| compound | space group | case | theory | nearest-neighbour distance d$_{NN}$ of Si (neighbour: Se), charge +4 [Å] | nearest-neighbour distance d$_{NN}$ of Si (neighbour: Se), charge +2 [Å] |
|---|---|---|---|---|---|
| rock-salt PbSe | Fm-3m | interstitial Si | DD-RSH-CAM | 2.29 | 2.31 |